Computed values

aqueous oxidation of the Si-Sb bond of SiH2(OH)-SbH2 (a cluster model of antimony-doped silicon) by peracetic acid, 3 more waters included explicitly, 1 mol dm⁻³ etchant, oxidation proceeds stepwise by r²SCAN-D4/SMD//B3LYP-D4 (remark: this method missed its lab check) => G(adduct intermediate) − G(separated reactants) at 25 °C 58.8 kJ mol⁻¹, ΔG_TS2 relative to the separated reactants, concerted Sb-O formation, Si-Sb and O-O scission and 2 H transfers, 25 °C 47.5 kJ mol⁻¹
diffusion of the pair of substitutional Al and a vacancy on Si sites along the (113) twin boundary in C54 TiSi2, a shortest, c longest by r2SCAN meta-GGA (remark: not checked against measurements) => segregation energy relative to the same defect in bulk TiSi₂ (negative = favourable) -2.38 eV
amorphous 1:3:6 indium-gallium-zinc oxide, O atom (of a hydroxyl; neighbours Ga at 1.86 Å (which has 4 O), Zn at 1.97 Å (4 O); H at 1.018 Å; 1.02 Å from the defect) at interstitial H (charge +1; as a hydroxyl; nearest metals Ga at 2.2 Å, Zn at 2.3 Å, Zn at 2.3 Å, Zn at 2.7 Å and Zn at 2.8 Å) by r²SCAN with half a core hole (remark: such values missed their lab check; a learned potential made the glass; includes a lasting rearrangement of the glass) => shift in the O K-edge absorption threshold with respect to the same atom without the defect 1.76 eV, O K-edge XAS centroid shift vs. the same atom in the defect-free structure 1.48 eV
gallium zinc oxide (amorphous, 5 Ga per 1 Zn), Ga atom (bonded to 4 O; 2.86 Å from the defect) at interstitial H (charge -1; as H on metal; nearest metals Ga at 1.5 Å, Ga at 2.5 Å, Ga at 2.8 Å, Ga at 2.9 Å and Ga at 2.9 Å) by LAK on r²SCAN geometries (remark: such values missed their lab check; a learned potential made the glass; usually not the lowest form at this charge; includes a lasting rearrangement of the glass) => NQCC C_Q for Ga-71 11.9 MHz
intermediate in the aqueous oxidation of SiH(OH)₂-SiH₃ (a cluster model of silicon) by ClO⁻ at the Si-Si bond, 3 further explicit waters, etchant at 1 mol/L, multistep oxidation; at this point: adduct by B3LYP-D4/C-PCM => r(Si–Si_leaving) 2.381 Å
the reaction CH3CHCH2* → CH2CHCH2* + H* on Si-terminated PtSi(011) (axes b < a < c) precovered with 15.8 Si per nm², 1.58 nm² cell by harmonic transition-state theory on RPBE//rev-vdW-DF2 (remark: the surface itself rearranges; the barrier may be too high, as the path starts above the reactants' lowest state; the search may have missed a lower arrangement of the layer) => log10 of the forward rate constant in s⁻¹ at 200 °C -4.1, log10 of the forward rate constant in s⁻¹ at 300 °C -1.0, log10 of the forward rate constant in s⁻¹ at 400 °C 1.2
HfO2 (Pca21), Y on Hf's site, charge +1, spin 1, about C1 symmetry, nucleus: O with 2 Hf at 2.02 to 2.12 Å and 1 Y at 2.41 Å, 2.33 Å from the atom with the most spin by DD-PBE0 on HSE06 geometries (remark: a lower, rearranged state exists; the defect's images may have set the spin's place; the electron may be partly the host's own) => a_iso(¹⁷O) -19.6 MHz, electron–nuclear dipolar coupling constant T for ¹⁷O (A∥ = A_iso + 2T) -30.0 MHz, nuclear quadrupole coupling constant of ¹⁷O -6.17 MHz, spin-up minus spin-down electron count in the atom's Voronoi cell 0.376 electrons
O-covered W(110) (2×1, 0.5 ML, threefold hollows), band of the symmetric C-H stretch of CH3 bonded to Si (3 modes per cell) at the reacting site after the step SiMe3(NMe2) → SiMe3* + NMe2*, simulation cell of 1.1 nm² by rev-vdW-DF2 (remark: the product may have lower forms) => bond length averaged over the stretching bonds 1.103 Å
adsorbed CH₃CCH on Al/Ru-terminated RuAl(110) by rev-vdW-DF2 => d_min(C–Al), adsorbate C to surface Al 2.10 Å, d_min(C–Ru), adsorbate C to surface Ru 2.16 Å, intra-adsorbate C–H bond length 1.10 Å, d_max(C-C) within the adsorbate 1.52 Å
Ru(0001) with a quarter monolayer of atomic oxygen adsorbed at hcp hollows in a (2×2) arrangement, C atom (in C8H20N2Si; bonded to N and 3 C; C-N 1.47 Å, C-C 1.53 Å) of reacted SiH2(NHtBu)2 (split into C8H20N2Si (on O and Ru) and 2 × H (on Ru)), θ = 0.57 nm⁻² by PBEsol ΔSCF on r²SCAN+rVV10 geometries (remark: its lab check passed, but had no case like this; other products may be lower) => C 1s core-level binding energy relative to EF (calibrated against one experimental peak) 285.86 eV
amorphous 2:1:2 indium-gallium-zinc oxide, O atom (neighbours Ga at 1.88 Å (which has 4 O), Ga at 1.90 Å (4 O), Zn at 2.04 Å (4 O), In at 2.29 Å (5 O)), defect-free quenched configuration #5, spectral broadening 1 eV, measured ZnO peak used as the energy calibration standard by LAK with a full core hole on r²SCAN geometries (remark: not checked against measurements; a learned potential made the glass) => O K-edge absorption cross section at the 1st of 2 peaks 1.07 Mb, O K-edge XAS peak cross-section (peak 2 of 2) 0.97 Mb
Si(GeH₃)(OH)₂–GeH₃ + H2O (aqueous Si–Ge cleavage, SiGe cluster model), +3 explicit H2O, pure H2O, associative by ωB97M-V/SMD//B3LYP-D4 (remark: this method missed its lab check; ωB97M-V's barriers for Ge and SiGe are far above those from measured etch rates) => gas-phase electronic contribution to ΔG‡ at 25 °C 88.7 kJ mol⁻¹, implicit solvation term in ΔG‡ (25 °C) -55.8 kJ mol⁻¹, zero-point vibrational energy (ZPVE) contribution to the Gibbs energy of activation at 25 °C -5.8 kJ mol⁻¹, thermal enthalpy contribution to the Gibbs free energy of activation at 25 °C 0.1 kJ mol⁻¹, entropic component of the activation free energy (−TΔS, 25 °C) 42.6 kJ mol⁻¹